cubic CdUF6 (space group Fm-3m, no. 225) was studied in r²SCAN+U, where its energy above the hull (EAH) equals 89 meV per atom and its volumetric mass density equals 4.50 g/cc.
Within r²SCAN+rVV10 shifted to the HSE06 gap, Rb3Tl2I5 (space group C2/m) is found to have a refractive index approximately perpendicular to (001) at a wavelength of 589 nm of 2.00, a n(589 nm) at 4° from the a axis of 2.03 and a RI at 589 nm (along b) of 2.04.
Within DFT (r2SCAN), orthorhombic LaY2RhAl3Si2 (space group Amm2, no. 38) is found to have an elastic constant C44 of 44.1 GPa, an elastic constant C55 of 92.4 GPa and an elastic constant C66 of 94.1 GPa.
Tl2SnTeO6 (space group P-31c) was studied in hybrid DFT (HSE06), where its calculated smallest valence-to-conduction band separation at the same k-point equals 3.02 eV, its calculated energy gap including spin-orbit interaction equals 2.91 eV and its calculated smallest same-k valence-to-conduction gap with SOC equals 2.96 eV.
Within r²SCAN+rVV10, orthorhombic NiZrSnSe3 (space group Cmcm, no. 63) is found to have a DOS(EF) (with SOC) of 0.11 per eV per atom.
RbAg(SeO4)2 (space group C2/m) was studied in DFT (r2SCAN), where its electron DOS effective mass equals 9.3 m_0, its effective density of states in the conduction band at 300 K equals 7.1e+20 per cm³, its gap to the next-higher conduction band equals 4.19 eV, its effective mass of holes equals 4.6 m_0, its density-of-states mass md* for holes equals 16 m_0 and its effective valence band density of states (300 K) equals 1.6e+21 per cm³.
Within r²SCAN+U, cubic Rb3CeF6 (space group Fm-3m, no. 225) is found to have a fluorine 2p occupation number per atom of 5.6 and a mean energy of the filled fluorine 2p states measured from the valence band edge of -5.58 eV.
rhombohedral Hf2SnC (space group R-3m, no. 166) was studied in DFT (r2SCAN), where its DOS(EF) (with SOC) equals 0.45 per eV per atom.
tetragonal RhPd6Au (space group P4/mmm, no. 123) was studied in DFT (r2SCAN), where its mean atoms-in-molecules (AIM) charge on Rh equals 0.16 e, its mean atoms-in-molecules (AIM) charge on Pd equals 0.00 e and its mean atoms-in-molecules (AIM) charge on Au equals -0.19 e.
cubic Sr2AlRhO6 (space group Fm-3m, no. 225) was studied in DFT (r2SCAN), where its calculated band gap equals 0.0 eV.
Within r²SCAN+rVV10, monoclinic Cs2Ce2SnSe6 (space group C2/m, no. 12) is found to have a ΔHf of -1.5 eV atom⁻¹.
rhombohedral K4PbF6 (space group R-3c, no. 167) was studied in DFT (r2SCAN), where its energy above the hull (EAH) equals 57 meV per atom, its cohesive energy per atom equals 3.82 eV atom⁻¹, its volumetric mass density equals 3.74 g/cc and its energy of formation including the spin-orbit interaction equals -2.743 eV atom⁻¹.
Within DFT (r2SCAN), Hf4Ta2C3As3 (space group C2/c) is found to have an As 4s-band center vs. EF (occupied states) of -11.40 eV, an arsenic 4p occupation number per atom of 3.7 and an As 4p-band center vs. EF (occupied states) of -3.38 eV.
Within DFT (r2SCAN), monoclinic Ca2ScTaO6 (space group P2_1/m, no. 11) is found to have a bulk elastic modulus of 166 GPa.
tetragonal Zr3FeRh2 (space group P4/mmm, no. 123) was studied in r²SCAN with spin–orbit coupling, where its spin magnetization equals 0.11 T.
Within r²SCAN+rVV10 shifted to the HSE06 gap, InSiTe3 (space group P-31m) is found to have a calculated excess of the optical onset over the energy gap of 0.63 eV, an absorption threshold for vertical transitions at α = 10 μm⁻¹ of 1.82 eV, an optical absorption coefficient for vertical transitions at a wavelength of 589 nm of 22 per μm and a η_max of an ideal 0.5 μm thick solar cell (direct transitions only) of 17.5 %.
Within r²SCAN+rVV10 shifted to the HSE06 gap, C13H13N5O (space group P-1) is found to have a static refractive index n(0) of 1.83, a high-frequency dielectric constant of 3.34, a n at 589 nm of 1.88, a birefringence in the long-wavelength limit of 0.268, a Δn(589 nm) of 0.297 and a V-number of 21.
orthorhombic Y2ScTe (space group Amm2, no. 38) was studied in r²SCAN+rVV10 (remark: metallic, and in good metals electrons carry most of the heat), where its bulk modulus divided by modulus of rigidity equals 1.69, its speed of longitudinal sound waves equals 4.50 km/s, its transverse acoustic velocity equals 2.59 km/s, its mean sound velocity vm equals 2.87 km/s, its Debye temperature equals 284 K and its lower limit of lattice thermal conductivity equals 0.59 W m-1 K-1.
Within r²SCAN+rVV10, C11H11BrN2O2S (space group P-1) is found to have an electron DOS effective mass of 8.4 m_0, an effective density of states in the conduction band at 300 K of 6.1e+20 per cm³, a gap to the next-higher conduction band of 0.00 eV, an effective mass of holes of 3.2 m_0, a density-of-states mass md* for holes of 3.3 m_0 and an effective valence band density of states (300 K) of 1.5e+20 per cm³.
orthorhombic Sc2Cu (space group Cmcm, no. 63) was studied in DFT (r2SCAN), where its ΔHf equals -0.1 eV atom⁻¹.
Within DFT (r2SCAN), tetragonal CaCu4Si3 (space group P4/mmm, no. 123) is found to have an ε″ (interband, 3 eV) of 5.7 and an ε″ (interband, 5 eV) of 7.6.
Within DFT (r2SCAN), BaSr3Ag (space group Cm) is found to have a calculated band gap of 0.0 eV.
monoclinic Sr2ScHfO6 (space group C2/m, no. 12) was studied in DFT (r2SCAN), where its average Bader volume of Sr equals 16.7 Å3, its average Bader volume of Sc equals 8.1 Å3, its average Bader volume of Hf equals 9.7 Å3 and its average Bader volume of O equals 14.3 Å3.
Within DFT (r2SCAN), monoclinic Mg4Ir2B3 (space group C2/m, no. 12) is found to have a real relative permittivity (n² − k²) at 633 nm of 2.6 and an ε2 at 633 nm of 12.
Y3Zn3Al2 (space group Cmcm) was studied in DFT (r2SCAN), where its N_4d(EF) of Y in states/(eV·Y atom) equals 1.15, its N_3d(EF) of Zn in states/(eV·Zn atom) equals 0.018 and its N_3p(EF) of Al in states/(eV·Al atom) equals 0.33.
Within DFT (r2SCAN), Sc3Ir2Au (space group P4/mmm) is found to have a Fermi-level density of states of 0.37 per eV per atom.
cubic Dy4PdGa12 (space group Im-3m, no. 229) was studied in DFT (r2SCAN), where its shortest Pd–Ga bond length equals 2.54 Å, its dNN(Ga–Ga) equals 2.75 Å and its shortest Dy–Ga bond length equals 3.02 Å.
Within r²SCAN+rVV10 shifted to the HSE06 gap, KIn2NpCl6 (space group R3) is found to have a real part of the refractive index at 589 nm with the electric field perpendicular to c of 1.86 and a c-axis refractive index at 589 nm of 1.87.
monoclinic BaPu(AsO4)2 (space group C2/m, no. 12) was studied in DFT (r2SCAN), where its magnetization equals 0.24 T.
triclinic Ba3La7Cr7Ti3O30 (space group P1, no. 1) was studied in r²SCAN+U shifted to the HSE06 gap, where its absorption threshold for vertical transitions at α = 1 μm⁻¹ equals 3.53 eV, its calculated excess of the optical onset over the energy gap equals 0.19 eV, its absorption threshold for vertical transitions at α = 10 μm⁻¹ equals 4.05 eV, its optical absorption coefficient for vertical transitions at a wavelength of 589 nm equals 0.00 per μm and its η_max of an ideal 0.5 μm thick solar cell (direct transitions only) equals 1.3 %.
triclinic Rb2B2P2O9 (space group P-1, no. 2) was studied in DFT (r2SCAN), where its ΔHf equals -2.5 eV atom⁻¹.
Within hybrid DFT (HSE06), tetragonal Zn2GeO4 (space group P4_122, no. 91) is found to have a calculated band gap of 3.7 eV. Experiment gives Zn2GeO4 (R-3) a band gap of 4.9 eV (300 K).